DFT results

formula; symmetry; case; theory; remark; result
TiMo3N4; P3m1; C substituting for N (site 1 of 8), 12.5% C; PBEsol; -; density of states within about 0.4 eV of the Fermi level 0.393 states/eV per atom
Pd3PtCa2Si4; C222, No. 21; germanium atom occupying a silicon lattice site (GeSi) (site 3 of 3), 1 out of 12; HSE06; -; density of states within about 0.4 eV of the Fermi level 0.336 states/eV per atom
C15 TaV2; Fd-3m; Sc substituting for Ta, 1 in 8; HSE06; -; density of states within about 0.4 eV of the Fermi level 1.033 states/eV per atom
CuCa4; P-1, No. 2; -; HSE06; -; density of states within about 0.4 eV of the Fermi level 0.747 states/eV per atom
AlPt2Sc3; Immm, No. 71; -; r2SCAN; -; density of states within about 0.4 eV of the Fermi level 0.578 states/eV per atom
HfTi3C2Si2; Pm; neutral Ti vacancy (site 3 of 3), 32-atom cell; PBEsol; -; density of states within about 0.4 eV of the Fermi level 0.430 states/eV per atom
AlB2-type YB2; -; indium atom occupying an yttrium lattice site (InY), 1 out of 8; LDA (VWN); -; density of states within about 0.4 eV of the Fermi level 0.318 states/eV per atom
delta′-Ti2N; I41/amd, No. 141; silicon atom occupying a titanium lattice site (SiTi), 5% Si doping; TM; -; density of states within about 0.4 eV of the Fermi level 0.488 states/eV per atom
infinite-layer CuSrO2; -; vanadium atom occupying a strontium lattice site, 1 out of 8; HSE06; -; "density of states within about 0.4 eV of the Fermi level 0.079 states/eV per atom; spin polarisation near the Fermi level -97.40 %; net spin moment of the cell 9 μB; largest spin moment on one atom 1.736 μB"
SnCu3Pt4; I4/mmm, No. 139; neutral nitrogen in an interstitial position (N_i), calculated in a cell of 32 atoms; r2SCAN; -; density of states within about 0.4 eV of the Fermi level 0.376 states/eV per atom
Zn3NiSc; Pm-3m, No. 221; neutral zinc antisite on the nickel site (ZnNi), calculated in a cell of 30 atoms; LDA; -; density of states within about 0.4 eV of the Fermi level 0.484 states/eV per atom
Pt12Rh2Ir; I4/m, No. 87; -; LDA; -; density of states within about 0.4 eV of the Fermi level 1.547 states/eV per atom
YNbN2; P63/mmc; Ta substituting for Nb, 1 in 8; r2SCAN+SOC; doubtful: the average over energy may be far from the value at the Fermi level itself, and can even change the other way; density of states within about 0.4 eV of the Fermi level 0.024 states/eV per atom
Ru6NbTa2Ti3; P4mm, No. 99; -; r2SCAN; -; density of states within about 0.4 eV of the Fermi level 0.976 states/eV per atom
AlMoV6; Amm2, No. 38; -; HSE06; -; density of states within about 0.4 eV of the Fermi level 0.751 states/eV per atom
GaIn3N2As2; Amm2, No. 38; -; v2-sregTM; -; density of states within about 0.4 eV of the Fermi level 0.144 states/eV per atom